Simulation summary

According to transition-state theory on rev-vdW-DF2//r²SCAN+rVV10 (no better than guessing on published processes), the initial uptake of bis(cyclopentadienyl)ruthenium with no inhibitor on W(110)(2×1)-O with O at θ = 0.5 in threefold hollows compared to a-SiO₂ with 4.1 OH per nm² (precursor at 10 Pa) (remark: this method missed its lab check on sticking probabilities; first steps on ideal surfaces, not a film's selectivity; one patch of a glass that a learned potential made; the slab has a lower form; this approach missed its lab check on selectivity; uptake on O-covered W may be too high) has a log10 of the O/W-to-SiO₂ uptake rate ratio at 250 °C of 10.4 and a log10 of the O/W-to-SiO₂ uptake rate ratio at 350 °C of 8.0.